Computed values

1. a-In–Ga–Zn–O with cation ratio In:Ga:Zn = 3:2:1, O atom (bonded to 3 In and 1 Ga; 3.02 Å from the defect) at interstitial H (charge +1; as a hydroxyl; nearest metals Ga at 2.4 Å, In at 2.6 Å, In at 2.9 Å, In at 2.9 Å and In at 3.1 Å): LAK on r2SCAN geometries (remark: such values missed their lab check; a learned potential made the glass; includes a lasting rearrangement of the glass) NQCC C_Q for ¹⁷O -2.67 MHz